formula	method	remark	log10 k_fwd (s⁻¹) at 200 °C	log10 k_fwd (s⁻¹) at 300 °C	log10 k_fwd (s⁻¹) at 400 °C	log10 of the backward rate constant in site⁻¹ s⁻¹ at 300 °C and unit coverages
PO* dissociation to O* and P* on the Si-terminated NiSi2(111) surface	harmonic transition-state theory on r2SCAN+rVV10//rev-vdW-DF2	the same calculation in rev-vdW-DF2 missed its lab check on barriers	3.6	5.3	6.5	6.9